Computed values

anatase TiO₂ supercell of 16 formula units with 1 La and 1 Sb substituting for Ti, most stable of the configurations tested, unstressed, P1 space group | r2SCAN+rVV10 (remark: not checked against measurements) | average distance from Ti to its bonded neighbors: 1.940 Å | effective coordination number of Ti: 5.7 | average distance from Sb to its bonded neighbors: 1.989 Å | effective coordination number of Sb: 6 | average distance from La to its bonded neighbors: 2.308 Å | effective coordination number of La: 5.8
rutile-type TiO₂ with 1 Er and 1 Ta substituted on the Ti sublattice per 16-formula-unit cell, minimum-energy configuration among those examined, no residual stress, sp. gr. Cm | r2SCAN+rVV10 (remark: not checked against measurements; the rutile cell can't hold a distortion that may lower it) | average distance from Ti to its bonded neighbors: 1.956 Å | d_min of Ti bonds: 1.866 Å | effective coordination number of Ti: 5.9 | maximum titanium offset with respect to its site in the ideal structure: 0.10 Å | average distance from Er to its bonded neighbors: 2.165 Å | d_min of Er bonds: 2.154 Å
16-formula-unit anatase TiO₂ cell containing 1 Gd_Ti and 1 F_O, Pm-symmetry configuration, lowest in energy of those found, stress σ = 0 | r2SCAN+rVV10 (remark: not checked against measurements) | average distance from Ti to its bonded neighbors: 1.942 Å | effective coordination number of Ti: 5.8 | average distance from Gd to its bonded neighbors: 2.218 Å | effective coordination number of Gd: 5.8
rutile TiO2 with 1 Ga for Ti and 1 interstitial Li in 16 formula units, lowest arrangement found, stress-free, space group Cm | r2SCAN+rVV10 (remark: not checked against measurements; the rutile cell can't hold a distortion that may lower it) | average distance from Ti to its bonded neighbors: 1.946 Å | d_min of Ti bonds: 1.810 Å | effective coordination number of Ti: 5.7 | maximum titanium offset with respect to its site in the ideal structure: 0.27 Å | average distance from Ga to its bonded neighbors: 1.972 Å | d_min of Ga bonds: 1.969 Å